Calculated properties

r2SCAN meta-GGA run on Ni₂Co₂GdB(111) surface (Cmm2) finished: surface energy σ = 2.05 J m-2
r2SCAN meta-GGA run on AlCoMn₂ (F4̄3m) finished: formation energy = -0.29 eV atom⁻¹
r2SCAN+DMFT at 600 K with a fixed double counting run on FeTiSb (F4̄3m) finished: magnetic-ion contribution to the states at the poorer edge of the DMFT gap (0 if there is no gap or a wide band sets it) = 0.00 %
r2SCAN meta-GGA run on sulvanite (VCu₃S₄), (100)-oriented surface finished: surface energy σ = 0.56 J m-2
r2SCAN meta-GGA run on CrBaS₂ (P4/nmm) finished: density = 4.32 g/cm³, energy relative to the most stable decomposition products = 14 meV atom⁻¹, cohesive energy = 4.52 eV atom⁻¹, N(EF) = 0.09 per eV per atom
PBEsol+DMFT at 600 K with a fixed double counting, paramagnetic run on Al₈Mn₄Ca (I4/mmm), double counting: fixed, bands: pbesol, kelvin: 600 finished: PM-state E_gap (DMFT) = 0.0 eV, DMFT mass enhancement = 2.61, Sommerfeld coefficient γ per formula unit from DMFT = 65.7 mJ/(mol K²), DMFT long-time local moment along one axis in the paramagnetic state, maximum over sites = 1.44 Bohr magnetons, largest unscreened (instantaneous) local moment along one axis within DMFT = 2.36 Bohr magnetons
r2SCAN meta-GGA run on HgNaAsO₄ (Cmcm) finished: density = 6.24 g/cm³, energy relative to the most stable decomposition products = -24 meV atom⁻¹, cohesive energy = 3.58 eV atom⁻¹
r2SCAN+rVV10 run on Ba₃S₄I₂ (C2/c) finished: formation energy = -1.85 eV atom⁻¹
HSE06 hybrid DFT run on V₂CrCsO₇ (P2/c) finished: calculated band gap = 3.08 eV
PBEsol+DMFT at 600 K with a fixed double counting, paramagnetic run on ZrNiZn4 (Cmcm), double counting: fixed, bands: pbesol, kelvin: 600 finished: PM-state E_gap (DMFT) = 0.0 eV, DMFT mass enhancement = 1.10, Sommerfeld coefficient γ per formula unit from DMFT = 7.2 mJ/(mol K²), DMFT long-time local moment along one axis in the paramagnetic state, maximum over sites = 0.04 Bohr magnetons, largest unscreened (instantaneous) local moment along one axis within DMFT = 0.92 Bohr magnetons
HSE06 hybrid DFT run on Ba2CeMnO5 (Pnma) finished: calculated direct band gap = 2.93 eV, density = 5.93 g/cm³, energy relative to the most stable decomposition products = 13 meV atom⁻¹
HSE06 hybrid DFT run on NaLaO2 (I41/amd) finished: elastic modulus E at the HSE06 level = 101 GPa, shear modulus μ = 38 GPa, incompressibility = 90 GPa, Debye temperature (ΘD) = 367 K
r2SCAN meta-GGA run on Ni₁₂Fe₁₇ (I4̄3m) finished: maximum local magnetic moment = 3.15 Bohr magnetons, saturation magnetisation μ_0M_s = 2.02 T, modulus of the electron spin polarization P(EF) = 63 %, E(lowest non-FM order) − E(FM) = 32 meV per magnetic atom
r2SCAN meta-GGA run on WCs₂Br₆ (I4/mmm) finished: maximum local magnetic moment = 1.30 Bohr magnetons, saturation magnetisation μ_0M_s = 0.00 T
HSE06 hybrid DFT run on IrCoCa₂O₆ (P2₁/c) finished: total magnetic moment per atom = 0.00 μB/atom
r2SCAN+U run on GaV2O5 (P-1) finished: bulk modulus K = 210 GPa